DFT results

ferric phosphite (Fe<sub>2</sub>(HPO<sub>3</sub>)<sub>3</sub>) in P6<sub>3</sub>/m; r²SCAN + spin-orbit coupling; orbital moment μ<sub>L</sub> of Fe for spins parallel to the c axis: 0.014 μB; orbital moment μ<sub>L</sub> of Fe for spins parallel to the a axis: 0.013 μB
IrTe<sub>2</sub>/1L-PtS<sub>2</sub>; r²SCAN+rVV10; sheet-induced vacuum level shift: 0.176 eV
Gd<sub>2</sub>Zn(SO<sub>4</sub>)<sub>2</sub>(TeO<sub>3</sub>)<sub>2</sub> in P-1, at 300 kelvin; DFT (r2SCAN); phononic part of the thermal conductivity for heat flow along the crystallographic a axis: 2.5 W/mK; b-axis lattice thermal conductivity: 1.8 W/mK; κ<sub>lat</sub> (c axis): 1.8 W/mK
Cs2HgS2 in Pbam; r²SCAN+rVV10; Hg-site V<sub>zz</sub>: -79.2 ×10²¹ V/m²; EFG asymmetry (Hg): 0.00
manganese carbide Mn<sub>2</sub>C in Pbcn; r²SCAN + spin-orbit coupling; MAE/V: 0.25 MJ/m³; MAE: 0.024 meV per magnetic atom; anisotropy field B<sub>a</sub>: 0.31 T; hardness parameter κ: 0.28; upper bound on (BH)_max: 417 kJ/m³
intermetallic CrCo in Pm-3m; DFT (r2SCAN); ΔE<sub>hull</sub>: 179 meV per atom; cohesive energy: 3.93 eV atom⁻¹; total density of states (TDOS) at E<sub>F</sub>: 0.60 per eV per atom; Sommerfeld parameter γ from the bare DOS at E<sub>F</sub>: 2.84 mJ/(mol K²); theoretical density: 8.09 g/cc
Na2PaGeSe4 in P2/m; r²SCAN+rVV10; cohesive energy: 4.20 eV atom⁻¹; theoretical density: 5.47 g/cc
Na<sub>2</sub>Mn(CO<sub>3</sub>)(PO<sub>4</sub>) in P2<sub>1</sub>/m; r²SCAN + spin-orbit coupling; Mn orbital moment for magnetization along the b axis: -0.009 μB
intermetallic Sc<sub>2</sub>HfZr<sub>6</sub> in C2/m; DFT (r2SCAN); ΔE<sub>hull</sub>: 66 meV per atom
lutetium tungsten oxide Lu<sub>2</sub>WO<sub>6</sub> in P2<sub>1</sub>2<sub>1</sub>2<sub>1</sub>, O-site Cl, 4a (0.18, 0.64, 0.82); r²SCAN with HSE06 band edges (remark: further charges may be stable); donor ionization energy (1+/0): 0.95 eV
silver gold selenide AgAuSe in Cmcm; DFT (r2SCAN); Au-site V<sub>zz</sub>: -38.4 ×10²¹ V/m²; EFG asymmetry (Au): 0.34; magnitude of the Au quadrupole coupling constant: 508 MHz; highest Au NQR frequency: 259 MHz
skutterudite iridium triarsenide, As-site vacancy; hybrid DFT (HSE06) (remark: further charges may be stable); charge-state transition level (1-/2-) referenced to the VBM: 0.23 eV; charge-state transition level (1-/2-) under the CBM: 0.52 eV; charge-state transition level (2-/3-) referenced to the VBM: 0.50 eV; charge-state transition level (2-/3-) under the CBM: 0.26 eV
Cu3MnS4 in I-42m; r²SCAN + spin-orbit coupling; MAE/V: 0.030 MJ/m³; MAE: 0.027 meV per magnetic atom
Au2SmSi2 in I4/mmm, No. 139, 197Au Mössbauer spectrum; DFT (r2SCAN); QS(Au): -1.27 mm/s; Au-site V<sub>zz</sub>: -11.9 ×10²¹ V/m²; EFG asymmetry (Au): 0.00
Bi4In2S9 in P-3c1, electrons; r²SCAN + spin-orbit coupling (remark: The undoped crystal's own electrons and holes change the coefficient by 10 μV/K or more up to 10¹⁹ per cm³ at 900 K, and the second set's often at heavier doping and lower temperature too. Those values hang on the gap, and on giving electrons and holes the same relaxation time. r2SCAN usually makes a gap too narrow. HSE06 gives these bands a gap of 0.86 eV); maximum power factor divided by relaxation time at room temperature: 5.3 ×10¹⁰ W/(m K² s); maximum power factor divided by relaxation time at 600 K: 11 ×10¹⁰ W/(m K² s); maximum power factor divided by relaxation time at 900 K: 16 ×10¹⁰ W/(m K² s)
Pb2AuBr6 in P21/c, 197Au Mössbauer spectrum; r²SCAN+rVV10; QS(Au): -0.50 mm/s; Au-site V<sub>zz</sub>: -4.41 ×10²¹ V/m²; EFG asymmetry (Au): 0.64